When the reaction Ru(cymene)(chd)* + O* → Ru(cyclo[C(C(CH3)2)CHCHC(CH3)CHCH])(chd)* + OH* on Ru(0001) precovered with 7.5 O per nm² (1.59 nm² cell, chd: 1,3-cyclohexadiene, cymene: p-cymene) is calculated with harmonic transition-state theory on optB88-vdW//rev-vdW-DF2 (remark: the same calculation in rev-vdW-DF2 missed its lab check on clean surfaces' barriers; includes a transfer of charge that depends on the cell, and is probably overstated; may be too fast, as any rise to the separated fragments isn't counted), the log10 of the site-normalized forward rate constant in s⁻¹ at unit coverages, 200 °C is 5.3, the log10 of the site-normalized forward rate constant in s⁻¹ at unit coverages, 300 °C is 6.7 and the log10 of the site-normalized forward rate constant in s⁻¹ at unit coverages, 400 °C is 7.7. When the surface reaction MoOCl4_ads → MoOCl3_ads + Cl_ads on Mo(321) with 7.2 × 10¹⁴ cm⁻² of preadsorbed CO (1.11 nm² cell) is calculated with harmonic transition-state theory on optB88-vdW//rev-vdW-DF2 (remark: the same calculation in rev-vdW-DF2 missed its lab check on clean surfaces' barriers; the layer rearranges into a higher form than its reference, and a lower one may exist; it may split as it lands; may be too fast, as any rise to the separated fragments isn't counted), the log10 of the forward rate constant in s⁻¹ at 200 °C is 8.9, the log10 of the forward rate constant in s⁻¹ at 300 °C is 9.6 and the log10 of the forward rate constant in s⁻¹ at 400 °C is 10.1. When the reaction Rh(acac)(cod)* → Rh(CH3C(O)CHC(CH2)O)(cod)* + H* on Rh(211) (acac: acetylacetonate, cod: 1,5-cyclooctadiene) is calculated with harmonic transition-state theory on rev-vdW-DF2 (remark: this method missed its lab check on barriers), the log10 of the forward rate constant in s⁻¹ at 200 °C is 9.7, the log10 of the forward rate constant in s⁻¹ at 300 °C is 10.2, the log10 of the forward rate constant in s⁻¹ at 400 °C is 10.6 and the log10 of the reverse rate coefficient in s⁻¹ per surface site at 300 °C, for unit coverages of the reacting species is 5.2. When the reaction chd* → cyclo[CH2CHCHCHCHCH]* + H* on Ir(111) precovered with 1.9 hfac per nm² (1.61 nm² cell, chd: 1,3-cyclohexadiene, hfac: hexafluoroacetylacetonate) is calculated with harmonic transition-state theory on rev-vdW-DF2 (remark: this method missed its lab check on clean surfaces' barriers; may be too fast, as any rise to the separated fragments isn't counted), the log10 of the forward rate constant in s⁻¹ at 200 °C is 9.0, the log10 of the forward rate constant in s⁻¹ at 300 °C is 9.7 and the log10 of the forward rate constant in s⁻¹ at 400 °C is 10.2.